the gas-phase reaction Se(iPr)2 → SeH(iPr) + propene; r2SCAN-D4//PBE0-D3(BJ) (remark: not checked against measurements); Δ‡H at 298 K (one step): 212.4 kJ/mol
gas-phase reaction SnMe(NMe2)3 + NH3 → Sn(NH2)(NMe2)3 + CH4; r2SCAN-D4//PBE0-D3(BJ) (remark: not checked against measurements; the barrier from the reactants' complex may be much higher); one-step barrier height in enthalpy at 298 K with respect to the free reactants: 141.0 kJ/mol
gas-phase reaction Si(CH3)3(N(CH3)2) → Si(CH2)(CH3)(N(CH3)2) + CH4; PBE0-D3(BJ) (remark: the same calculation in ωB97M-V missed its lab check on main-group barriers); one-step enthalpy of activation, 298 K: 333.1 kJ/mol; S(TS) − S(reactants) at 298 K and 1 bar, single step: 1 J/(mol K)
the gas-phase ligand exchange Ru(C2H5)Cp(CO)2 + SiCl4 → RuCpCl(CO)2 + SiCl3CH2CH3; PBE0-D3(BJ)//ωB97X-D3(BJ) (remark: not checked against measurements; part of the path wasn't followed, so the barrier may be higher); enthalpy of the singlet transition state relative to the separated reactants at 298 K: 141.5 kJ/mol
the gas-phase reaction Al(N(CH3)2)2(CH3O) → AlH(N(CH3)2)(CH3O) + CH3NCH2; rev-vdW-DF2//PBE0-D3(BJ) (remark: the same calculation in ωB97M-V missed its lab check on main-group barriers); one-step enthalpy of activation, 298 K: 153.8 kJ/mol
gas-phase reaction Li(OtBu) → Li(OH) + Me2C=CH2; ωB97M-V//PBE0-D3(BJ) (remark: not checked against measurements); Δ‡H at 298 K (one step): 243.2 kJ/mol; Gibbs activation energy of the one-step reaction at 298 K and 1 bar: 240 kJ/mol; Gibbs activation energy of the one-step reaction at 500 K and 1 bar: 238 kJ/mol; Gibbs activation energy of the one-step reaction at 700 K and 1 bar: 235 kJ/mol
the gas-phase ligand exchange AlH(CH3)2 + SiH2Cl2 → Al(CH3)2Cl + SiH3Cl; PW6B95-D3(BJ)//ωB97X-D3(BJ) (remark: not checked against measurements); enthalpy of the singlet transition state relative to the separated reactants at 298 K: -16.9 kJ/mol
the gas-phase reaction SiMe4 + HF → SiMe3F + CH4; r2SCAN-D4//PBE0-D3(BJ) (remark: not checked against measurements; the barrier from the reactants' complex may be much higher); one-step barrier height in enthalpy at 298 K with respect to the free reactants: 126.3 kJ/mol
gas-phase reaction Si(CH3)3(OCH3) + HOSiH2OSiH2OH → Si(CH3)3(OSiH2OSiH2OH) + CH3OH, second reactant: a molecular model of a pair of neighbouring silanols; surface modeled: silica; PBE0-D3(BJ)//ωB97X-D3(BJ) (remark: not checked against measurements; a proton relay through the neighboring OH wasn't searched, and can be far lower); enthalpy of the singlet transition state relative to the separated reactants at 298 K: 86.2 kJ/mol
gas-phase abstraction Ta((CH3)3CN)(N(CH3)2)3 + H → Ta((CH3)3CN)(CH3NCH2)(N(CH3)2)2 + H2; r2SCAN-D4//ωB97X-D3(BJ) (remark: the same calculation in ωB97M-V missed its lab check on activation energies); H(TS) − H(separated reactants) at 298 K on the doublet (S = 1/2) surface: -17.5 kJ/mol
gas-phase reaction BiH3 + NH3 → BiH2(NH2) + H2; ωB97M(2)//PBE0-D3(BJ) (remark: not checked against measurements; the barrier from the reactants' complex may be much higher); one-step barrier height in enthalpy at 298 K with respect to the free reactants: 179.2 kJ/mol
the gas-phase reaction SiMe3(NMe2) + NH3 → SiMe3(NH2) + HNMe2; r2SCAN-D4//PBE0-D3(BJ) (remark: not checked against measurements; the barrier from the reactants' complex may be much higher); one-step barrier height in enthalpy at 298 K with respect to the free reactants: 121.8 kJ/mol
the gas-phase reaction Ge(NHtBu)4 → Ge(NH2)(NHtBu)3 + Me2C=CH2; r2SCAN-D4//PBE0-D3(BJ) (remark: not checked against measurements); Δ‡H at 298 K (one step): 255.9 kJ/mol
the gas-phase reaction Hf(CH3O)3Cp + cyclo[CH2SiH2CH2SiH2] → Hf(CH2SiH2CH2SiH2OCH3)(CH3O)2Cp, second reactant: a molecular model of a carbosilane ring of two Si; surface modeled: a low-k organosilicate; r2SCAN-D4//ωB97X-D3(BJ) (remark: not checked against measurements); enthalpy of the singlet transition state relative to the separated reactants at 298 K: 43.5 kJ/mol
gas-phase silylation reaction WOCl4 + SiHCl3 → WO(SiCl3)Cl3 + HCl; ωB97M-V//ωB97X-D3(BJ) (remark: not checked against measurements); enthalpy of the singlet transition state relative to the separated reactants at 298 K: 157.9 kJ/mol
vapor-phase conversion of RuCl2(CO)2 into RuH(NH2)Cl2(CO)2 via NH3 oxidative addition; PW6B95-D3(BJ)//ωB97X-D3(BJ) (remark: the same calculation in ωB97M-V missed its lab check on activation energies); enthalpy of the singlet transition state relative to the separated reactants at 298 K: 86.4 kJ/mol
gas-phase reaction Al(tBu)Cl2 → AlHCl2 + Me2C=CH2; ωB97M-V//PBE0-D3(BJ) (remark: this method missed its lab check); Δ‡H at 298 K (one step): 150.7 kJ/mol; Gibbs activation energy of the one-step reaction at 298 K and 1 bar: 158 kJ/mol; Gibbs activation energy of the one-step reaction at 500 K and 1 bar: 163 kJ/mol; Gibbs activation energy of the one-step reaction at 700 K and 1 bar: 167 kJ/mol
gas-phase reaction ScCp3 + HF → ScCp2F + CpH; CCSD(T)//PBE0-D3(BJ) (remark: not checked against measurements; the reactants first form a complex; the barrier from the reactants' complex may be much higher); one-step barrier height in enthalpy at 298 K with respect to the free reactants: -46.7 kJ/mol
gas-phase oxygen transfer Rh(acac)(CO) + N2O → RhO(acac)(CO) + N2, acac: acetylacetonate; ωB97M-V//ωB97X-D3(BJ) (remark: this method missed its lab check on activation energies; part of the path wasn't followed, so the barrier may be higher); transition-state enthalpy relative to the separated reactants at 298 K for the triplet pathway: 90.9 kJ/mol
gas-phase reaction SiCl(CH3)3 + Si(OSiH3)3 → Si(CH3)3 + SiCl(OSiH3)3, second reactant: a molecular model of an E′ centre, which is a threefold Si with an unpaired electron; surface modeled: silica; PW6B95-D3(BJ)//ωB97X-D3(BJ) (remark: not checked against measurements); H(TS) − H(separated reactants) at 298 K on the doublet (S = 1/2) surface: 44.5 kJ/mol
gas-phase reaction Co(Me-amd)2 → Co(Me-amd)(CH3) + CH3NCNCH3, Me-amd: N,N'-dimethylacetamidinate; r2SCAN+rVV10//PBE0-D3(BJ) (remark: the same calculation in ωB97M-V missed its lab check on main-group barriers; the saddle lies below the separated products; a ground state's spin is unsure; a bond opens before this saddle, over an unknown barrier); one-step enthalpy of activation, 298 K: 214.0 kJ/mol
gas-phase reaction SiBr2(CH3)2 → SiBr(CH2)(CH3) + HBr; RPBE//PBE0-D3(BJ) (remark: the same calculation in ωB97M-V missed its lab check on main-group barriers; the saddle lies below the separated products); one-step enthalpy of activation, 298 K: 268.7 kJ/mol
gas-phase reaction Si(CH3)3(N(C(CH3)(NCH3))(CH3)) → CH3NC(CH3)NCH2 + SiH(CH3)3; optB88-vdW//PBE0-D3(BJ) (remark: the same calculation in ωB97M-V missed its lab check on main-group barriers); one-step enthalpy of activation, 298 K: 284.6 kJ/mol
Ni(dmap)2 + H → Ni(CH3N(CH3)CHCH(CH3)O)(dmap) + H2 (abstraction, gas phase), dmap: 1-dimethylamino-2-propoxide; PW6B95-D3(BJ)//ωB97X-D3(BJ) (remark: the same calculation in ωB97M-V missed its lab check on activation energies; spin-contaminated); H(TS) − H(separated reactants) at 298 K on the doublet (S = 1/2) surface: 17.1 kJ/mol
gas-phase reaction TaH5 + NH3 → TaH4(NH2) + H2; ωB97M-V (remark: not checked against measurements; the reactants first form a complex; the barrier from the reactants' complex may be much higher); one-step barrier height in enthalpy at 298 K with respect to the free reactants: -31.2 kJ/mol; Gibbs free energy of activation at 298 K and 1 bar (one step, relative to separated reactants): 11 kJ/mol; Gibbs free energy of activation at 500 K and 1 bar (one step, relative to separated reactants): 40 kJ/mol; Gibbs free energy of activation at 700 K and 1 bar (one step, relative to separated reactants): 69 kJ/mol; activation entropy ΔS‡ at 298 K and 1 bar, elementary step, referenced to the isolated reactants: -143 J/(mol K)
gas-phase reaction BMe3 + H2O → BMe2(OH) + CH4; CCSD(T)//PBE0-D3(BJ) (remark: not checked against measurements; the barrier from the reactants' complex may be much higher); one-step barrier height in enthalpy at 298 K with respect to the free reactants: 91.0 kJ/mol
gas-phase reaction SiH3(NHEt) → SiH2 + EtNH2; CCSD(T)//PBE0-D3(BJ) (remark: not checked against measurements); Δ‡H at 298 K (one step): 288.3 kJ/mol
gas-phase reaction AlHF2 → AlF + HF; r2SCAN+rVV10//PBE0-D3(BJ) (remark: the same calculation in ωB97M-V missed its lab check on main-group barriers); one-step enthalpy of activation, 298 K: 299.3 kJ/mol
the gas-phase reaction Hf(NMe2)4 + H2S → Hf(NMe2)3(SH) + HNMe2; PBE0-D3(BJ) (remark: not checked against measurements; the reactants first form a complex; the barrier from the reactants' complex may be much higher); one-step barrier height in enthalpy at 298 K with respect to the free reactants: -12.5 kJ/mol; activation entropy ΔS‡ at 298 K and 1 bar, elementary step, referenced to the isolated reactants: -162 J/(mol K)
gas-phase reaction TaCl5 + SiH4 → TaHCl4 + SiH3Cl; ωB97M-V//PBE0-D3(BJ) (remark: not checked against measurements); one-step barrier height in enthalpy at 298 K with respect to the free reactants: 72.3 kJ/mol; Gibbs free energy of activation at 298 K and 1 bar (one step, relative to separated reactants): 112 kJ/mol; Gibbs free energy of activation at 500 K and 1 bar (one step, relative to separated reactants): 141 kJ/mol; Gibbs free energy of activation at 700 K and 1 bar (one step, relative to separated reactants): 169 kJ/mol
the gas-phase reaction Al(N(CH3)2)2(MeCp) → AlH(N(CH3)2)(MeCp) + CH3NCH2; r2SCAN-D4//PBE0-D3(BJ) (remark: the same calculation in ωB97M-V missed its lab check on main-group barriers); one-step enthalpy of activation, 298 K: 161.6 kJ/mol
the gas-phase ligand exchange MoOF4 + Si2H6 → MoH(O)F3 + SiH3SiH2F; PW6B95-D3(BJ)//ωB97X-D3(BJ) (ωB97X-V for some structures) (remark: not checked against measurements); enthalpy of the singlet transition state relative to the separated reactants at 298 K: 72.0 kJ/mol